ωB97X-D3(BJ) run on abstraction reaction IrH(CO)4 + Cl → Ir(CO)4 + HCl in the gas phase finished: R_Ir–H (reacting bond in reactant 1) = 1.62 Å, Mayer bond order of the reacting Ir-H bond in the first reactant = 0.76, net charge on the Ir atom in reactant 1 by Hirshfeld partitioning = -0.02 e
PBEsol on r2SCAN geometries run on Zn atom dissolved interstitially in amorphous Ru50Ti50, relaxed from the largest voids, mean over sites (remark: not checked against measurements; a learned potential made the glass) finished: heat of solution relative to bulk Zn = 0.13 eV
r2SCAN+rVV10 run on In+La co-substituted rocksalt AlN (cation-site fractions: 4.17% In, 4.17% La), stress-free, one quasi-random Al44In2La2N48 cell finished: average QTAIM atomic charge of Al = 2.53 e, average QTAIM atomic charge of La = 1.77 e, average QTAIM atomic charge of In = 1.72 e, average QTAIM atomic charge of N = -2.46 e
r²SCAN run on molybdenum mononitride (MoN) (space group Pnma, no. 62), fluorine interstitial migration, at the highest saddle for diffusion along [010], F next to 2 Mo and 2 N finished: energy ħω of the lower of the two F modes transverse to the diffusion path (frozen lattice) = 57 meV, vibrational quantum of F for the higher of two modes orthogonal to the reaction coordinate (rigid host) = 96 meV
ωB97M-V/SMD//B3LYP-D4 run on the aqueous cleavage of the Si-Si bond of SiH2-Si on an edge of a ten-atom cage cut from silicon and capped with H, as on a (100) face (a cluster model of silicon) by HF2⁻ with NH4⁺, 3 further explicit waters, etchant at 1 mol/L, its parts already together, associative path (remark: this method missed its lab check) finished: electronic energy of the reactant complex relative to the isolated reactants = -24.9 kJ/mol, electronic energy ΔE of transition state 1 (2 hydrogen transfers and Si–F bond formation) referenced to the free reactants = 18.3 kJ/mol, electronic energy of adduct IM1 with respect to the separated reactants = 2.2 kJ/mol, ΔE_el(separated reactants → IM2, bond broken and new group on the central atom) = 37.0 kJ/mol, E_elec(TS3, H transfer) − ΣE_elec(isolated reactants) = 53.7 kJ/mol, electronic energy change from the isolated reactants to the product complex = -104.8 kJ/mol
transition-state theory with Eckart tunneling on r2SCAN-D4//ωB97X-D3(BJ) run on gas-phase ligand exchange AlH(CH3)2 + Si(CH3)3(N(CH3)2) → Al(N(CH3)2)(CH3)2 + SiH(CH3)3 (remark: not checked against measurements; overstated, as the saddle lies below the reactants) finished: common logarithm of the high-pressure limiting rate coefficient in cm³ molecule⁻¹ s⁻¹ at 100 °C = -14.8, common logarithm of the high-pressure limiting rate coefficient in cm³ molecule⁻¹ s⁻¹ at 200 °C = -15.2, common logarithm of the high-pressure limiting rate coefficient in cm³ molecule⁻¹ s⁻¹ at 300 °C = -15.4, common logarithm of the high-pressure limiting rate coefficient in cm³ molecule⁻¹ s⁻¹ at 400 °C = -15.5
harmonic transition-state theory on optB88-vdW//rev-vdW-DF2 run on the reaction SiF3* → SiF2* + F* on Si-terminated HfSi(210) (axes b < c < a) (remark: the same calculation in rev-vdW-DF2 missed its lab check on barriers) finished: 200 °C forward rate constant, log10(k/s⁻¹) = 10.3, 300 °C forward rate constant, log10(k/s⁻¹) = 10.8, 400 °C forward rate constant, log10(k/s⁻¹) = 11.1, log10 of the reverse reaction rate per site in s⁻¹ at unit coverages and 300 °C = 10.3
rev-vdW-DF2 run on dissociation of adsorbed Zr(CH3CH(CH2)CH3)F3 into adsorbed ZrF3 and adsorbed CH3CH(CH2)CH3 on Al-terminated D023-ZrAl3(110) (remark: this method puts whole depositions too far uphill) finished: ΔE of reaction with adsorbates at infinite separation = 0.52 eV